Co monomer on the bare WC(0001) surface with W termination, non-reacted adsorption configuration; r2SCAN+rVV10 (remark: this method missed its lab check); energy released on adsorbing a free atom from vacuum (positive if exothermic): 4.44 eV
the reaction NH* → H* + N* on Cu(111); optB88-vdW//rev-vdW-DF2 (remark: not checked against measurements); reaction energy at infinite separation of the adsorbed species: 1.27 eV
gaseous GeCl2(OH)2, name: dichlorodihydroxygermane; ωB97M-V without VV10//ωB97X-D3(BJ) (remark: not checked against measurements); mean electronic polarisability at zero frequency: 9.62 Å³
Mo(110), with half a layer of O in threefold hollows (2×1), F atom (bonded to Hf; one of 2 alike) of intact adsorbed HfF4, coverage 0.89 per nm²; RPBE ΔSCF on r2SCAN+rVV10 geometries (remark: its lab check passed, but had no case like this); F 1s binding energy (referenced to the Fermi level, calibrated to one measured line): 684.90 eV
the reaction acac* + O* → CH3C(O)CHC(CH2)O* + OH* on Ru(10-11), acac: acetylacetonate; optB88-vdW//rev-vdW-DF2 (remark: not checked against measurements); reaction energy at infinite separation of the adsorbed species: 0.00 eV
the reaction HN(CH3)2* → N(CH3)2* + H* on W(110); r2SCAN+rVV10//rev-vdW-DF2 (remark: not checked against measurements); reaction energy at infinite separation of the adsorbed species: -0.87 eV
a-InGaZnO (In:Ga:Zn = 3:1:2), Ga atom (neighbours O at 1.83, 1.84, 1.87 and 1.89 Å; nearest metal Ga at 2.78 Å), quenched structure 6, no defects; r2SCAN ΔSCF (remark: not checked against measurements; a learned potential made the glass); ΔBE(Ga 2p) relative to the Ga mean in the defect-free film: 0.10 eV
wurtzite-type GaN with lithium substituted on 2.08% and zirconium on 4.17% of the cation sites, zero stress, single Ga₄₅Zr₂LiN₄₈ SQS, homogeneous polarization switching via the nonpolar h-BN-like phase; r2SCAN+rVV10 (remark: this method missed its lab check; real films switch at far lower fields); ideal coercive field from the steepest point of the switching energy profile, forward: 34.7 MV/cm; intrinsic coercive field for backward switching, from the steepest slope of the energy path: 34.5 MV/cm